First-principles data

Compound	System	Functional	Remark	Result
otherwise hydrogen-terminated Si(110) surface	reaction Si2H5* + H* → SiH2* + SiH4(g) (elimination from an adsorbed fragment; the group's SiH3 leaves with the other site's H, and its Si atom bonds to that site) at two bonded surface atoms (Si-Si2H5 and Si-H), slab area 1.25 nm² per cell	HSE06-D3(BJ)//r2SCAN+rVV10	its k-points omit Γ, so the gap may be too wide	calculated gap of the thin slab with its surface states (before the step) 2.49 eV; highest occupied level of the slab (before the step, relative to vacuum) -5.55 eV; lowest unoccupied level of the slab (before the step, relative to vacuum) -3.06 eV; calculated gap of the thin slab with its surface states (at the transition state) 1.73 eV; calculated gap of the thin slab with its surface states (after the step, with any gaseous product gone) 2.34 eV; highest occupied level of the slab (after the step, with any gaseous product gone, relative to vacuum) -5.32 eV
hydroxylated α-cristobalite SiO2(101) (single silanols, 4.9 OH/nm²)	reaction O-AlEt2* + NH2 → O-AlEt(CH2CH2)* + NH3 (hydrogen abstraction by a radical; following O-H* + AlEt3 → O-AlEt2* + C2H6; the grafted Al is bonded to one O and one OH of the surface), slab area 1.63 nm² per cell	HSE06-D3(BJ)//r2SCAN+rVV10	-	calculated gap of the thin slab with its surface states (before the step) 5.11 eV; highest occupied level of the slab (before the step, relative to vacuum) -6.53 eV; lowest unoccupied level of the slab (before the step, relative to vacuum) -1.42 eV; calculated gap of the thin slab with its surface states (at the transition state) 2.65 eV; calculated gap of the thin slab with its surface states (after the step, with any gaseous product gone) 2.85 eV; highest occupied level of the slab (after the step, with any gaseous product gone, relative to vacuum) -4.29 eV
amorphous Si3N4 terminated with 4.3 F atoms and 4.3 NH groups per nm²	etch step (*N)3SiF + CHF3(g) → (*N)2SiF2 + *N(CHF2) (CHF3 breaking the Si-N back bond), 1.16 nm² slab cell, reaction at the Si with starting bonds of 1.58 Å to F and 1.73, 1.77 and 1.80 Å to N, of which the 1.73 Å one is cleaved	HSE06-D3(BJ)//r2SCAN+rVV10	its edge-sharing tetrahedra may be unusually reactive; one patch of a glass that a learned potential made; one site of one small amorphous model; the surface is metastable, as it has a lower form	calculated gap of the thin slab with its surface states (with the products adsorbed) 4.87 eV